Compound & Space group & System & Method & Remark & Result \\
\hline
Mg15OsSi16O48 & Cm & - & r²SCAN & - & average volume per atom 8.2 Å3/atom \\
rhombohedral SrSn3 & R-3m & - & GGA-PBEsol & - & incompressibility 42 GPa \\
orthorhombic ZnGaPS & Pmm2 & - & HSE06+D3 & - & calculated band-gap energy 1.75 eV \\
(101) tetragonal Pt3TlAs surface & P4/nmm & slab: large & r²SCAN & - & OH adsorption energy using the regularized-restored SCAN (r²SCAN) functional 0.36 eV; OOH adsorption energy using the regularized-restored SCAN (r²SCAN) functional 3.46 eV; r²SCAN relative adsorption energy ΔΔE_ads(OH − OOH) -3.103 eV \\
tetragonal Ti2Pd9Pb & P4/mmm & - & r²SCAN & - & incompressibility 174 GPa \\
(0001) hexagonal Ba2CuCd surface & P63/mmc & - & RPBE & - & RPBE-calculated nitrogen adsorption energy ΔE_N* -0.21 eV \\
monoclinic Fe2In2S5 & P2/c & - & r²SCAN+rVV10 & - & shear modulus G 17 GPa; tensile modulus 44 GPa \\
Hf6Co7Al16 & Fm-3m & (311) surface & r²SCAN+rVV10 & - & E_surf 2.40 J m⁻² \\
FeNi2B & Pnma & - & r²SCAN & - & site magnetic moment (max.) 2.76 Bohr magnetons; magnetization 1.01 T; absolute spin polarisation at the Fermi level 39 %; energy of the lowest non-ferromagnetic order relative to the ferromagnetic state 34 meV per magnetic atom \\
orthorhombic Er4Ni3Si & Pmm2 & - & r²SCAN & 4f moments left out & magnetization M 0.00 μ_B/atom \\
TcBe16Sn8Ge7As32 & P-4 & - & r²SCAN & the magnetic order is undecided & site magnetic moment (max.) 0.69 Bohr magnetons; magnetization 0.01 T; energy of the lowest non-ferromagnetic order relative to the ferromagnetic state -1 meV per magnetic atom \\
LiCu3 & I4/mmm & (112) surface & RPBE & relaxed again to a volume 9% larger than its try's & RPBE-calculated hydrogen adsorption energy ΔE_H* -0.29 eV; ΔE_OH* (RPBE) -1.06 eV; difference in adsorption energy (H minus OH) calculated with the RPBE functional 0.77 eV \\